Computed values

LaSe2S (space group Cmcm, orthorhombic)
functional: r²SCAN+rVV10
remark: metallic, and in good metals electrons carry most of the heat
K/μ: 1.78
compressional wave velocity: 4.09 km s⁻¹
transverse sound velocity: 2.32 km s⁻¹
average elastic wave velocity v_m: 2.58 km s⁻¹
Debye temperature: 266 K
lower limit of lattice thermal conductivity: 0.58 W/m·K

Ga2AuPdCa (space group P4/nmm, tetragonal)
functional: DFT-r2SCAN
modulus of the palladium nuclear quadrupole coupling e²Qq/h: 46.1 MHz
highest nuclear quadrupole resonance frequency of palladium: 13.8 MHz

Bi3LiO4I2 (space group Amm2, orthorhombic)
functional: DFT-HSE06
computed smallest direct band-gap energy E_g,dir: 3.17 eV
computed E_g (with SOC): 1.94 eV
computed spin-orbit-corrected direct band-gap energy: 2.22 eV

MnMgF6 (space group P-31c, trigonal)
functional: r²SCAN+U
mean atomic volume: 11.3 A^3/atom

PtNb3C (space group Cmcm, orthorhombic)
functional: DFT-r2SCAN
computed E_g (with SOC): 0.00 eV

KNaNbCl6 (space group P-31c)
functional: r²SCAN+rVV10
potassium 3p occupation number per atom: 6.0
mean energy of the filled potassium 3p states measured from the valence band edge: -13.50 eV
niobium 4d occupation number per atom: 3.5
chlorine 3p occupation number per atom: 5.5
mean energy of the filled chlorine 3p states measured from the valence band edge: -3.79 eV

Sc2Si3 (space group Fdd2, orthorhombic)
functional: DFT-r2SCAN
mean interband ε″ (800–2500 nm): 45

SnLa2As (space group Cmcm, orthorhombic)
functional: r²SCAN+rVV10
occupied Sn 5p band center relative to the Fermi level: -2.07 eV
arsenic 4s occupation number per atom: 1.5
occupied As 4s band center relative to the Fermi level: -10.14 eV
arsenic 4p occupation number per atom: 3.8
occupied As 4p band center relative to the Fermi level: -2.18 eV

Ti4AsTe5 (space group C2/m, monoclinic)
functional: DFT-r2SCAN
DOS(E_F) (with SOC): 0.45 per eV per atom

Ga3V12Si (space group Pmmm, orthorhombic)
functional: DFT-r2SCAN
d ln M/d ln V: 7.14
bulk modulus −V(∂P/∂V): 157 GPa

Rb3NaPa2Te6 (space group C2/m)
functional: r²SCAN+rVV10
formation enthalpy: -1.25 eV per atom

lithium propionate (space group P2_1/c, monoclinic)
functional: r²SCAN+rVV10
formation enthalpy: -0.76 eV per atom